[DFT-PBEsol] alpha-cristobalite SiO₂ (101) surface carrying 4.9 × 10¹⁴ single silanols/cm², band of the Si-O stretch of OH bonded to Si (mixed with the bend of OH bonded to Si; motion of the slab's own bonds; 6 modes per cell) at the reacting site before the step Mo(CO)6 → Mo(CO)5* + CO, simulation cell of 1.6 nm² (remark: not checked against measurements; rough, from few k-points): sum of the two in-plane components of the infrared intensity per cell = 750 km/mol
[rev-vdW-DF2] β-Si₃N₄(0001) functionalized with NH₂ at 6.0/nm² and NH at 6.0/nm², band of the rock of NH2 bonded to Si (mixed with the antisymmetric Si-N stretch of NH bonded to two Si; 4 modes per cell) at the reacting site before the step N-H* + HfCl4 → N-HfCl3* + HCl, simulation cell of 1.5 nm² (remark: not checked against measurements; less sure, as it couples to atoms that were held): per-cell infrared absorption intensity for light polarized normal to the surface = 9.9 km/mol
[rev-vdW-DF2] bare Ru(0001) surface, band of the rock of CH3 bonded to three Ru (2 modes per cell) at the reacting site after the step NMe2* → NMe* + CH3* (earlier: NMe2 is adsorbed alone), simulation cell of 1.0 nm² (remark: not checked against measurements; the product may have lower forms): per-cell infrared absorption intensity for light polarized normal to the surface = 0.0 km/mol
[r²SCAN+rVV10] H/Si(100)-(2×1) at 1 ML coverage (one H on each dimerized Si), band of the bend of SiH bonded to three Si (the higher in wavenumber of 2 such; one mode per cell) at the reacting site after the step Si-H* + Ir(acac)3 → Si-Ir(acac)2* + Hacac, simulation cell of 1.2 nm² (remark: not checked against measurements; the product may have lower forms): per-cell infrared absorption intensity for light polarized normal to the surface = 0.0 km/mol